Simulation summary

cubic boron nitride, V_N–H_i pair, charge +2, atom: N with 4 B at 1.48 to 1.62 Å, 2.5 Å from the defect by PBEsol ΔSCF on r²SCAN geometries (remark: such values missed their lab check; the H fills the vacancy) => core-level N 1s binding-energy shift (relative to the perfect crystal) 1.56 eV
bare, unpassivated (-111) surface of the monoclinic polymorph of HfO2, N atom (bonded to 2 C and Zr, and to Hf of the surface; one of 2 alike) of intact adsorbed Zr(NMe2)4, coverage 0.76 × 10¹⁴ cm⁻² by r²SCAN ΔSCF on r²SCAN+rVV10 geometries (remark: not checked against measurements) => core-level N 1s binding-energy shift (relative to N bonded to 2 C and Zr in gaseous Zr(NMe2)4) -0.03 eV, initial-state part of the N 1s shift (relative to N bonded to 2 C and Zr in gaseous Zr(NMe2)4) 0.92 eV, final-state (screening) part of the N 1s shift (relative to N bonded to 2 C and Zr in gaseous Zr(NMe2)4) -0.95 eV
slab of GaN with SiO2-covered polar faces, N atom (bonded to 1 Si at 1.77 Å and 3 Ga at 1.98 to 2.04 Å; bonded to the added Si; 1.4 Å into the GaN from the interface at the Ga face (0001) of GaN) at a Ga dangling bond (backed by three N) with Si in place of the Ga (charge +1; spin moment 1 μB; 0.8 Å into the GaN from the interface at the Ga face (0001) of GaN) in a stack by PBEsol ΔSCF on HSE06 geometries (remark: atoms' shifts narrowly missed their lab check; one small model of the interface; the mean of any spin-split line) => core-level N 1s binding-energy shift (relative to the same atom without the defect) 0.96 eV
slab of Al0.25Ga0.75N with Si3N4-covered polar faces, N atom (bonded to 2 Si at 1.72 Å and 1 Ga at 1.90 Å; 2.8 Å from the defect's centre; 1.2 Å into the amorphous Si3N4 from the interface at the metal face (0001) of Al0.25Ga0.75N) at an N dangling bond (backed by two Si and one Ga) (charge 0; spin moment 1 μB; 1.3 Å into the amorphous Si3N4 from the interface at the metal face (0001) of Al0.25Ga0.75N) in a stack by HSE06 ΔSCF (remark: atoms' shifts narrowly missed their lab check; one small model of the interface; the mean of any spin-split line; the carrier is trapped on other atoms nearby) => core-level N 1s binding-energy shift (relative to the same atom without the defect) -0.03 eV
Al2SiO5 on GaN(0001), N atom (bonded to 1 Si at 1.70 Å and 3 Ga at 2.02 to 2.08 Å; bonded to the added Si; 1.5 Å into the GaN from the interface at the Ga face (0001) of GaN) at a Ga dangling bond (backed by three N) with Si in place of the Ga (charge +2; 1.4 Å into the GaN from the interface at the Ga face (0001) of GaN) in a stack by HSE06 ΔSCF (remark: atoms' shifts narrowly missed their lab check; one small model of the interface) => core-level N 1s binding-energy shift (relative to the same atom without the defect) 1.83 eV
amorphous SiO2 surface at a coverage of 4.1 F atoms per nm², N atom (bonded to 2 C and Hf; one of 3 alike) of intact adsorbed Hf(NEtMe)4, coverage 0.69 × 10¹⁴ cm⁻² by HSE06 ΔSCF on r²SCAN+rVV10 geometries (remark: not checked against measurements; one small patch, and a learned potential made the glass; the surface is metastable, as it has a lower form) => core-level N 1s binding-energy shift (relative to N bonded to 2 C and Hf in gaseous Hf(NEtMe)4) 0.60 eV
wurtzite aluminum nitride, Ti_Al–Y_Al pair, charge +1, atom: N with 1 Ti at 1.88 Å, 2 Al at 1.89 Å and 1 Y at 2.20 Å, 1.9 Å from the defect by r²SCAN ΔSCF (remark: such values missed their lab check) => core-level N 1s binding-energy shift (relative to the perfect crystal) 0.44 eV, initial-state part of the N 1s shift (relative to the perfect crystal) 0.86 eV, final-state (screening) part of the N 1s shift (relative to the perfect crystal) -0.42 eV
tetragonal ZrSiO4 (zirconium orthosilicate) (space group #141), N_O–N_O pair, charge 0, atom: N with 1 N at 1.52 Å, 1 Si at 1.74 Å and 2 Zr at 2.24 to 2.27 Å, part of the defect by PBEsol ΔSCF on r²SCAN geometries (remark: such values missed their lab check) => core-level N 1s binding-energy shift (relative to N on O's site at charge -1) 2.72 eV
Si(100)-(2×1) with the dangling bond of every dimer atom saturated by one F, N atom (in C2H6N; bonded to 2 C, and to Si of the surface) of reacted ZrCp(NMe2)3 (split into C9H17FN2Zr (with F from the slab, on F) and C2H6N (on Si)), coverage 0.85 × 10¹⁴ cm⁻² by PBEsol ΔSCF on r²SCAN+rVV10 geometries (remark: not checked against measurements; other products may be lower) => core-level N 1s binding-energy shift (relative to N bonded to 2 C and Zr in gaseous ZrCp(NMe2)3, a mean over 3 such atoms) 1.12 eV